- amorphous Zr4Al3, melt-quenched: PBEsol (remark: a learned potential made the glass) density 5.32 g/cm^3, volume change from the P6/mmm crystal with as many atoms (uncertain by 0.5 points or more) 3.3 %
- tetragonal (P42/nmc) Hf₀.₅Zr₀.₅O₂ doped with 6.25 at.% Ti (cation basis), polar-phase (001) in-plane lattice, ε∥ = -3%, this phase in its lowest-energy epitaxial orientation, single quasirandom Hf₁₅Zr₁₅Ti₂O₆₄ supercell: r²SCAN+rVV10 (remark: the tetragonal cell is distorted, and is tetragonal only on average) density 8.224 g/cm^3, effective polar optical phonon frequency 232 1/cm
- HfO₂:Si (6.25 cat%) in the monoclinic P21/c phase, polar-phase (001) in-plane lattice, ε∥ = -1%, this phase in its lowest-energy epitaxial orientation, single quasirandom Hf₃₀Si₂O₆₄ supercell: r²SCAN+rVV10 (remark: the monoclinic phase is strongly distorted) density 9.825 g/cm^3, effective polar optical phonon frequency 333 1/cm
- wz-Al₀.₆₇Sc₀.₃₃N with a cation-site Lu concentration of 2.08%, fully relaxed, single Al₃₁Sc₁₆LuN₄₈ SQS: r²SCAN+rVV10 density 3.581 g/cm^3, effective polar phonon frequency (⊥ c) 610 1/cm, effective polar phonon frequency along c 490 1/cm